According to HSE06-D3(BJ)//r²SCAN+rVV10, the reaction N-H* + MoCl5 → N-MoCl4* + HCl at a full inhibitor layer of octylphosphonic acid (bound by OctPO3H2 + NH2* → PC8H18O3* + NH3; 4.3 per nm²), less one molecule per cell, on a-Si3N4 surface bearing 4.3 NH2 groups and 4.3 NH groups per nm² (1.16 nm² cell) (remark: not checked against measurements; a higher saddle may lie on the way; from a constrained structure, not a true saddle; its edge-sharing tetrahedra may be unusually reactive; one patch of a glass that a learned potential made; the reference layer relaxed to a lower form; the slab has a lower form) has a transition-state energy (relative to the separated reactants) of 2.80 eV, an activation barrier (from the adsorbed state) of 3.46 eV and a shift of the transition-state energy by the inhibitor (inhibited less uninhibited surface, each at its best site) of 4.06 eV.

At the HSE06 on r²SCAN+rVV10 geometries level, wurtzite AlN with Ca on 16.7% of the cation sites and Ti on 16.7% of the cation sites ((0001) film at 0% biaxial strain, one quasi-random Al32Ca8Ti8N48 cell) (remark: this method missed its lab check) shows a calculated band gap (counting any defect levels) of 2.49 eV.

At the r²SCAN+rVV10 level, a surface Ir atom (bonded to 9 Ir, and to O of the adsorbate; 1.2 Å below the adsorbate-free surface's top heavy atom) beside intact adsorbed acetone on Ir(111) with one fcc-bound O atom per four top-layer Ir atoms (2×2 periodicity) (coverage 0.98 per nm²) shows a shortest bond length Ir-Ir of 2.72 Å, a longest bond length Ir-Ir of 2.74 Å and a bond length Ir-O (to the adsorbate) of 2.12 Å.

At the B2GP-PLYP-D3(BJ)//ωB97X-D3(BJ) level, gaseous ZrCl(OH)2 (name: chlorodihydroxozirconium) (remark: not checked against measurements) shows a vertical ionization energy of 7.07 eV, an adiabatic ionization energy of 6.88 eV, a vertical electron affinity of 0.51 eV, an adiabatic electron affinity of 0.63 eV and an anion vertical detachment energy of 1.11 eV.

According to r²SCAN, S substituting for Al at the coincidence interface of RuAl(110) with Ti-terminated TiN(111) (one solute atom per 1.64 nm², matched at 13:21 surface cells, rotated by 11.3°, TiN strained by 1.7% and -1.2%) (remark: this method missed its lab check; an idealized interface, with no sites tried inside the TiN; the conductor would break within itself first) has a Rice-Wang change in the work of separation per solute atom (negative if embrittling) (solute on the RuAl fracture surface) of -0.22 eV and a change in the work of separation per area (solute on the RuAl fracture surface) of -0.02 J/m².

According to r²SCAN, an O atom (neighbours Ga at 1.87 Å (which has 4 O), In at 2.15 Å (4 O), In at 2.15 Å (5 O); 2.56 Å from the defect) at an O vacancy holding two H (charge 0; as two H on metals; the missing O was bonded to 2 In, 1 Ga and 1 Zn; nearest metals Ga at 1.8 Å, In at 2.2 Å, In at 2.3 Å, Zn at 2.3 Å and In at 3.6 Å) in amorphous InGaZnO4 (cooled at 270 K/ps) (remark: not checked against measurements; a learned potential made the glass; with the core hole its sign may differ) has an initial-state O 1s binding-energy shift (relative to its element's mean in the defect-free film) of 0.61 eV and an initial-state O 1s binding-energy shift (relative to the same atom without the defect) of 0.57 eV.

According to r²SCAN+rVV10, single Ag atom on a freestanding h-BN sheet, one layer thick, with a divacancy (remark: this method missed its lab check) has a binding energy (at its deepest site, against the free atom, positive if bound) of 4.49 eV, an energy relative to the free atom (at the transition state for passing through) of -4.37 eV, an energy relative to bulk Ag (at its deepest site) of -1.32 eV, an energy relative to bulk Ag (at the transition state for passing through) of -1.21 eV, an energy relative to an adatom on the pristine sheet (at its deepest site) of -4.19 eV and an energy relative to an adatom on the pristine sheet (at the transition state for passing through) of -4.08 eV.

At the LC-ωPBE-D3(BJ)/SMD//B3LYP-D4 level, the aqueous cleavage of the Si-O bond of SiF3-OPO(OH)2 (a cluster model of phosphosilicate glass) by HF with H3O⁺ (3 further explicit waters, etchant at 1 mol/L, its parts already together, associative path) (remark: this method missed its lab check; the change with temperature is unreliable) shows a log10 of the Eyring rate per bond in s⁻¹ (80 °C, 1 mol/L of preassociated etchant) of 7.7.